Task: estimate the r2SCAN result for AuC2Na (P4/mmm, No. 123).
Answer: calculated smallest direct gap 1.367 eV

Task: estimate the r2SCAN+rVV10 result for CdPb3S5Sn (R3m, No. 160) (+1% [0001] uniaxial strain).
Answer: calculated smallest direct gap 0.568 eV

Q: What does HSEsol give for BGa3N2P2 (P-4m2, No. 115)?
A: The calculated smallest direct gap is 1.016 eV.

Q: What does B3PW91 give for Br4GeK2 (C2/m, No. 12) (under biaxial strain of +1% in the (001) plane)?
A: The calculated smallest direct gap is 3.764 eV.

Q: What does mTASK give for half-Heusler GeHfPt (F-43m, No. 216) (+3.6% uniaxial deformation along [001], cell otherwise fixed)?
A: The calculated smallest direct gap is 1.373 eV.

Task: estimate the rVV10 result for silver bismuth tungstate (P-1, No. 2).
Answer: calculated smallest direct gap 1.721 eV

Task: estimate the HSE06 result for BaO8SSeSr (P3m1, No. 156) (+1% biaxial strain in (10-10), no Poisson relaxation).
Answer: calculated smallest direct gap 6.128 eV

Task: estimate the LDA result for C3Si2Ti (P3m1, No. 156) (at 15 gigapascals).
Answer: calculated smallest direct gap 1.173 eV

Q: What does HSE06 give for ordered CaSe0.25Te0.75 (Cmmm, No. 65) (+1.5% [010] uniaxial strain)?
A: The calculated smallest direct gap is 2.365 eV.

Q: What does DD-RSH-CAM give for CaSnAs2O8 (C2/m) (on the lattice of CaSnP2O8)?
A: The calculated smallest direct gap is 7.019 eV.

Task: estimate the HSEsol result for BiIn2N6Sc3 (P3m1, No. 156).
Answer: calculated smallest direct gap 2.494 eV and hole mass (harmonic mean over directions) 0.740 m_e

Q: What does HSE06 give for BrCa4ClP2 (P2/m, No. 10) (lattice parameters set to Sr4P2ClBr values)?
A: The calculated smallest direct gap is 2.456 eV.

Task: estimate the DD-RSH-CAM result for AlB3N4 (P-43m, No. 215) (at 16 gigapascals).
Answer: calculated smallest direct gap 5.876 eV

Q: What does HSE06 give for Al4As4InSb (Imm2, No. 44) (at 6 gigapascals)?
A: The calculated smallest direct gap is 0.889 eV.

Q: What does M06-2X give for SSeSi (I212121, No. 24)?
A: The calculated smallest direct gap is 5.917 eV.

Q: What does HSE06 give for ordered Hg0.75Zn0.25S (R3m, No. 160)?
A: The calculated smallest direct gap is 0.801 eV and the hole mass (harmonic mean over directions) is 0.217 m_e.